Simulation summary

gaseous TiCl3(hfac), name: trichloro(hexafluoroacetylacetonato)titanium
functional: ωB97X-D3(BJ)
min ∠Cl-Ti-O: 86 deg
widest Cl–Ti–O angle: 170 deg
O–Ti–O interatomic angle: 80 deg